| Crystal | Case | Method | Remark | min. Hf-O bond distance [Å] | max. Hf-O bond distance [Å] | min. Hf-F bond distance [Å] | max. Hf-F bond distance [Å] | Hf(surface)-O(adsorbate) bond distance [Å] |
|---|---|---|---|---|---|---|---|---|
| a-HfO2 (6.7 F/nm²) | surface Hf atom (bonded to 4 O and 2 F, and to O of the adsorbate; 3.3 Å below the adsorbate-free surface's top heavy atom) beside intact adsorbed hexafluoroacetylacetone (enol), surface concentration Γ = 0.84 nm⁻² | r2SCAN+rVV10 | one small patch, and a learned potential made the glass; the surface is metastable, as it has a lower form; a bond of the surface opens | 1.99 | 2.15 | 2.10 | 2.15 | 2.67 |